Calculated properties

Within MACE-MPA-0 (machine-learned potential), LuAP (LuAlO3) (R-3c) is found to have a volume of 10 Å³/atom.